DFT results

Within r2SCAN+rVV10, antipolar orthorhombic (Pbca) HfO2 with Si on 6.25% of the cation sites (clamped to the polar phase's (111) plane at -1% biaxial strain, in its own lowest orientation, one quasi-random Hf30Si2O64 cell) is found to have an average Bader charge per Si atom of 3.27 e, an average Bader charge per Hf atom of 2.73 e and an average Bader charge per O atom of -1.38 e.
Within HSE06-D3(BJ)//r2SCAN+rVV10, the etch step (*O)3Si(CH3) + HCl(g) → (*O)2SiCl(CH3) + *OH (HCl breaking the Si-O back bond) on amorphous SiO2 with 4.1 Si-CH3 per nm² (at the Si that starts bonded to O at 1.62, O at 1.64, O at 1.67 and C at 1.85 Å, whose 1.62 Å bond breaks, 1.45 nm² cell) (remark: one patch of a glass that a learned potential made; one site of one small amorphous model; the saddle covers only part of the step) is found to have a calculated band gap of the thin slab at the transition state, including surface states of 6.72 eV.
B on Ta's site in amorphous TaN (mean over sites) was studied in r2SCAN (remark: not checked against measurements; a learned potential made the glass; some hops differ from the host atom's; some hops don't start from their lowest state; sites were chosen for an easy hop of the host's atom), where its energy gained on bringing a Ta vacancy from far away to a neighbouring site equals 0.56 eV and its difference in vacancy-mediated diffusion activation energy from Ta self-diffusion, taken as barrier difference less vacancy binding energy equals -0.49 eV.
the reaction 23 TiAl(s) + AlH3(N(CH3)3)(g) → 12 TiAl2(s) + Ti2N(s) + 6 TiH2(s) + 3 TiC(s) was studied in rev-vdW-DF2 (remark: this method missed its lab check, putting depositions too far uphill), where its electronic energy of reaction equals -14.90 eV, its Δ_rG at 200 °C, p_i = 1 bar for every gas equals -13.68 eV, its Δ_rG at 300 °C, p_i = 1 bar for every gas equals -13.28 eV and its Δ_rG at 400 °C, p_i = 1 bar for every gas equals -12.91 eV.
the gas-phase dissociative ionization e⁻ + dmamp → CH2NMe2⁺ + Me2CO + 2 e⁻ (parent molecule: 1-dimethylamino-2-methyl-2-propoxyl radical) was studied in B2GP-PLYP-D3(BJ)//ωB97X-D3(BJ) (remark: not checked against measurements), where its thermodynamic threshold energy at 0 K equals 5.02 eV.
Within HSE06, a chlorine interstitial in yttrium aluminum garnet (Y3Al5O12) (remark: the guest may have taken a host atom's site) is found to have a nearest-neighbour Cl–Al distance, charge state +2 of 2.33 Å and a nearest-neighbour Cl–Al distance, charge state -1 of 2.22 Å.
Within binary-encounter-Bethe (BEB) theory on Hartree-Fock orbitals with an ωB97M-V threshold, gaseous TiFCl3 (name: trichlorofluorotitanium) (remark: not checked against measurements; Hartree-Fock's electronic state may differ from DFT's) is found to have an electron collisional ionisation rate coefficient in a Maxwellian plasma with kT_e = 2 eV of 1.1e-16 m³/s, an electron collisional ionisation rate coefficient in a Maxwellian plasma with kT_e = 3 eV of 1.3e-15 m³/s, an electron collisional ionisation rate coefficient in a Maxwellian plasma with kT_e = 5 eV of 1.2e-14 m³/s and an electron collisional ionisation rate coefficient in a Maxwellian plasma with kT_e = 10 eV of 7.3e-14 m³/s.
Within r2SCAN on HSE06 geometries, a pair made of nitrogen incorporated on the oxygen sublattice and silicon incorporated on the indium sublattice in c-In2O3 (charge +3, spin 1/2, on the In site with 6 O at a mean 2.19 Å, about C1 symmetry, nucleus: In with 5 O at 2.12 to 2.15 Å, 3.0 Å from the atom with the most spin) (remark: the isotropic part lacks core polarization) is found to have a Fermi contact hyperfine parameter a of ¹¹⁵In of -19.0 MHz and an axial component of the ¹¹⁵In hyperfine tensor, (A∥ − a_iso)/2 of 0.61 MHz.
the reaction Rh(Cp)* → Rh* + (Cp)* on Si-terminated MnP-type RhSi(011) (axes b < a < c) was studied in RPBE//rev-vdW-DF2 (remark: this method puts whole depositions too far uphill), where its Δ_rE for separately adsorbed species equals 1.60 eV.
the reaction RuCp2* → Ru(Cp)* + (Cp)* on Ru(10-15) precovered with 1.8 (Cp) per nm² (1.69 nm² cell) was studied in rev-vdW-DF2 (remark: this method missed its lab check on clean surfaces' barriers; the barrier may be too high, as the path starts above the reactants' lowest state), where its intrinsic activation energy of the surface step, from the adsorbed reactant equals 0.63 eV and its TS energy vs. gas-phase reactant equals -1.47 eV.
gaseous Ni(CO)3(NMe3) (name: tricarbonyl(trimethylamine)nickel) was studied in ωB97M-V without VV10//ωB97X-D3(BJ) (remark: not checked against measurements), where its mean static electronic polarisability equals 17.9 Å³.
Within HSE06 on r2SCAN geometries, a Zn atom (bonded to 4 O; 3.15 Å from the defect) at interstitial H (charge +1; as a hydroxyl; nearest metals Ga at 2.3 Å, Zn at 2.7 Å, In at 2.7 Å, Ga at 2.9 Å and In at 2.9 Å) in non-crystalline In–Ga–Zn oxide with [In]:[Ga]:[Zn] = 1:3:2 (remark: such values missed their lab check; a learned potential made the glass) is found to have a ⁶⁷Zn NMR quadrupolar coupling parameter C_Q of -21.0 MHz.
the gas-phase dissociation AlMe(dmae) → AlMe + dmae (dmae: 2-dimethylaminoethoxo) was studied in PBE0-D3(BJ)//ωB97X-D3(BJ) (remark: not checked against measurements), where its bond dissociation energy (BDE) at 0 K equals 3.96 eV.
Vanadium incorporated on the silicon sublattice in CoSi (P213) was studied in PBEsol (remark: not checked against measurements), where its E_f − E_f,min for V sites, Co-rich limit bounded by zero native defect formation energy equals 0.00 eV, its E_f − E_f,min for V sites, Si-rich limit bounded by zero native defect formation energy equals 1.16 eV and its relative formation energy of V (most stable site = 0) at chemical potentials midway between the two limits equals 0.00 eV.
the gas-phase dissociative ionization e⁻ + CaI → Ca + I⁺ + 2 e⁻ was studied in B2GP-PLYP-D3(BJ)//ωB97X-D3(BJ) (remark: not checked against measurements), where its thermodynamic threshold energy at 0 K equals 13.12 eV.
Substitutional tellurium in Si-I (charge +1, spin 1/2, about Td symmetry, nucleus: Si with 4 Si at 2.35 to 2.36 Å, 3.64 Å from the atom with the most spin, mean of 12 alike) was studied in DD-PBE0 on HSE06 geometries (remark: probably depends on the cell's size; sensitive to the k-mesh; the isotropic part lacks core polarization), where its Si-29 contact hyperfine constant equals -5.56 MHz and its A_dip(²⁹Si) (A∥ = A_iso + 2A_dip) equals -0.27 MHz.
Within r2SCAN ΔSCF on r2SCAN+rVV10 geometries, a surface Ti atom (bonded to H and 8 Si; level with the adsorbate-free surface's top heavy atom) beside intact adsorbed SiHMe3 on clean C54-TiSi2(001) (coverage 0.64 per nm²) (remark: its lab check passed, but had no case like this; the thin slab distorts; the surface is metastable, as it has a lower form; at best metastable, as a reacted form is lower) is found to have a Ti 2p3/2 CLS relative to the substrate component of 0.43 eV, a ΔBE_initial(Ti 2p3/2) vs. substrate peak of 0.76 eV and a Ti 2p3/2 core-level shift from the substrate line (final-state part only) of -0.33 eV.
Within PBE0-D3(BJ)//ωB97X-D3(BJ), the gas-phase dissociative ionization e⁻ + BMe(OiPr) → BMe + OiPr⁺ (rearranged) + 2 e⁻ (remark: not checked against measurements) is found to have a thermodynamic threshold energy at 0 K of 10.55 eV.
Within B2GP-PLYP-D3(BJ)//ωB97X-D3(BJ), the gas-phase dissociative electron attachment e⁻ + MoOFCl → MoOF + Cl⁻ (remark: not checked against measurements) is found to have a thermodynamic threshold energy at 0 K of 0.86 eV.
the gas-phase reaction TeEt2 + HF → TeEtF + C2H6 was studied in ωB97M(2)//PBE0-D3(BJ) (remark: not checked against measurements), where its heat of reaction at 298 K (ΔH, negative if exothermic) equals 6.0 kJ mol⁻¹.
the reaction HF + SiH3(GeH3) → GeH2F(SiH3) + H2 in aqueous solution (undissociated molecules at 1 mol/L in pure water, no explicit solvent) was studied in ωB97M-V/C-PCM//B3LYP-D4 (remark: checked against only a few measurements), where its Gibbs free energy of reaction at 25 °C equals -25.4 kJ mol⁻¹.
Within rev-vdW-DF2, a single nitrogen solute atom on a substitutional site 2.1 Å below the (110) surface of molybdenum (N relaxes off the site) (remark: this method missed its lab check on pure metals) is found to have a substitution energy of N for Mo (N referenced to gas-phase NH3 minus 3/2 H2, Mo to solid Mo) of 2.01 eV and an E_segr from a like site at 4.4 Å depth to this site (negative if exothermic) of -0.18 eV.
Within r2SCAN, substitutional V on the Ag site at the (111) intrinsic stacking fault in Ag (Fm-3m) (remark: this method missed its lab check) is found to have a change in fault energy per 1% of sites, estimated for a dilute random solid solution of 1.4 mJ/m².
Within TASK on r2SCAN geometries, Ta-doped β-Ga2O3 (C2/m, 1.67% of Ga sites substituted, 6.3×10²⁰ cm⁻³) (periodic array of neutral dopants, site beside 6 O, at the undoped r2SCAN lattice, no spin-orbit coupling) (remark: the same calculation in HSE06 missed its lab check) is found to have a calculated change in E_g with doping (host-like valence edge to host-like conduction edge) of 0.035 eV.
the gas-phase ion-pair dissociation e⁻ + GeH(NH2) → Ge(NH2)⁺ + H⁻ + e⁻ was studied in ωB97M-V//ωB97X-D3(BJ) (remark: not checked against measurements), where its thermodynamic threshold energy at 0 K equals 8.91 eV.
Within LAK on r2SCAN geometries, bismuth-doped Si3Ge (P-4m2) with [Bi_Ge] = 1.5×10²¹ cm⁻³ (12.5% of that sublattice) (ordered alloy, periodic array of neutral dopants, at the undoped r2SCAN lattice, no spin-orbit coupling) (remark: not checked against measurements) is found to have a valence-band shift ΔE_v relative to the undoped crystal, aligned at the host cores of -0.038 eV, a band-unfolding weight of the VBM state of 98 %, a VBM weight on Bi of 6.1 %, a change in CBM energy due to doping, with the host atom cores as reference of -0.401 eV, an unfolded spectral weight of the conduction band minimum of 80 % and a percentage contribution of bismuth to the conduction band minimum (CBM) of 13 %.
Within r2SCAN-D4//ωB97X-D3(BJ), gaseous TiCpF2 (name: (cyclopentadienyl)difluorotitanium) (remark: not checked against measurements; a ground state's spin is unsure) is found to have an EA_adiab of 0.53 eV and an E(neutral) − E(anion) at the anion's equilibrium geometry of 0.92 eV.
(Li, Hf)-codoped w-AlN with Li on 12.5% and Hf on 25% of cation sites (stress-free, one quasi-random Al30Hf12Li6N48 cell) was studied in r2SCAN+rVV10, where its volumetric mass density equals 5.538 g/cm³, its effective polar phonon frequency (⊥ c) equals 605 cm⁻¹ and its c-axis effective polar phonon wavenumber equals 410 cm⁻¹.
Within HSE06 on r2SCAN+rVV10 geometries, column-ordered Sc-substituted GaN (16.7% of cations, whole columns along c) in the layered hexagonal structure with the buckling fixed at zero (stress-free, Ga40Sc8N48 cell) (remark: not checked against measurements) is found to have a valence band offset relative to the wurtzite phase (anion-aligned) of 0.74 eV and a conduction band minimum relative to that of the wurtzite phase, anion-aligned of -0.09 eV.
Within B2GP-PLYP-D3(BJ)//ωB97X-D3(BJ), the removal of one fluorine atom from an isolated GeFI3 molecule to leave GeI3 (remark: not checked against measurements) is found to have a bond dissociation energy (BDE) at 0 K of 4.75 eV.
Within HSE06 + Boltzmann transport with a constant mean free path, L10 CuAu (r2SCAN structure) (remark: the same calculation in r2SCAN missed its lab check; the lattice has imaginary phonons at 295 K in one or more functionals) is found to have an apparent carrier concentration from the magnitude of the mean Hall coefficient at 295 K of 10.6 ×10²² cm⁻³ and a Hall mobility per nm of mean free path at 295 K of 0.724 cm² V⁻¹ s⁻¹.
Within ωB97M-V/SMD//B3LYP-D4, the rupture of the Ge–O linkage of Ge(OH)3-OH by HF acting together with H3O⁺ in water (3 further explicit waters, etchant at 1 mol/L, its parts already together, associative path) (remark: this method missed its lab check; in ωB97M-V/SMD it lies below a neighboring minimum, so is no barrier from that side) is found to have a relative free energy of the second transition structure (H transfer) at 25 °C, with the sum of the isolated reactants set to zero of 12.9 kJ mol⁻¹.